amorphous In0.7Sc0.3O1.29N0.14/Si interface by r²SCAN (remark: a learned potential made the glass; this method failed its lab check) => electronic dielectric constant of the gate insulator 4.558
amorphous Si0.5Sr0.5O1.09N0.27/GaN interface by r²SCAN (remark: a learned potential made the glass) => electronic dielectric constant of the gate insulator 2.872
amorphous Ge0.9Ta0.1O1.76N0.2 on GaN by r²SCAN (remark: a learned potential made the glass) => electronic dielectric constant of the gate insulator 2.883